Computed values

## GaAlBN3 (#156), pressure: 7.5 GPa
DFT (PBE) results
electron effective mass: 0.41 electron masses

## AlB3P4 (#215), under uniaxial strain of +1.5% in the [111] direction, other dimensions fixed
r2SCAN meta-GGA results
calculated smallest direct gap: 1.036 eV